Relaxed structures from a DFT study of the aqueous cleavage of the Si-Si bond of Si(SiH3)F2-SiH3 (a cluster model of silicon) by OH⁻; 1 further explicit water

They can include metastable forms and fragments. Learned potentials proposed many of the starting structures.

The reactants' complex (2 F, 9 H, 2 O and 3 Si atoms, charge -1, singlet), relaxed in B3LYP-D4 in a continuum of water:
16
pbc="F F F"
F -2.741 -1.713 0.378
Si -1.83 -0.54 -0.299
F -2.913 0.313 -1.174
Si -1.105 0.871 1.442
Si -0.377 -1.584 -1.833
O 2.843 1.94 1.135
O 2.366 -0.4 0.275
H -0.31 1.985 0.871
H -2.314 1.412 2.116
H -0.289 0.101 2.411
H 0.395 -2.65 -1.152
H 0.537 -0.576 -2.423
H -1.216 -2.182 -2.905
H 2.005 2.423 1.093
H 2.323 -0.39 -0.692
H 2.627 0.988 0.756

The products' complex (2 F, 9 H, 2 O and 3 Si atoms, charge -1, singlet), relaxed in B3LYP-D4 in a continuum of water:
16
pbc="F F F"
F -0.57 -1.262 0.363
Si -1.472 -0.045 -0.533
F -2.356 1.158 -1.409
Si 0.334 0.322 -1.997
Si 1.967 0.082 1.928
O -2.658 -1.177 -0.925
O -1.677 0.867 0.871
H -0.088 0.126 -3.418
H 0.828 1.729 -1.917
H 1.524 -0.553 -1.793
H 2.336 -1.273 1.457
H 0.768 0.014 2.798
H 1.702 0.971 0.774
H -2.467 -2.054 -0.562
H -1.269 0.455 1.647
H 3.097 0.642 2.715

An intermediate (2 F, 9 H, 2 O and 3 Si atoms, charge -1, singlet), relaxed in B3LYP-D4 in a continuum of water:
16
pbc="F F F"
F 2.622 0.223 0.194
Si 1.048 -0.271 -0.334
F -0.624 -0.813 -0.905
Si 0.424 1.891 -1.036
Si 0.41 -1.114 1.774
O 1.742 -1.326 -1.457
O -3.055 -0.023 -0.021
H 1.528 2.895 -1.015
H -0.125 1.882 -2.424
H -0.658 2.437 -0.164
H -0.032 -2.537 1.673
H -0.758 -0.356 2.314
H 1.469 -1.065 2.824
H -2.168 -0.303 -0.335
H 1.077 -1.808 -1.97
H -2.9 0.287 0.884

An intermediate (2 F, 9 H, 2 O and 3 Si atoms, charge -1, singlet), relaxed in B3LYP-D4 in a continuum of water:
16
pbc="F F F"
F 2.115 0.666 -1.1
Si 0.758 0.097 -1.773
F 1.044 0.332 -3.351
Si -1.112 1.357 -1.157
Si 0.393 0.259 2.328
O 0.671 -1.502 -1.604
O -0.08 -2.547 0.66
H -0.709 2.744 -0.825
H -1.807 0.723 -0.014
H -2.023 1.384 -2.332
H -0.753 0.831 3.162
H 0.623 1.503 1.473
H 1.509 0.524 3.339
H 0.356 -1.929 -0.74
H -1.037 -2.713 0.679
H 0.051 -1.73 1.253
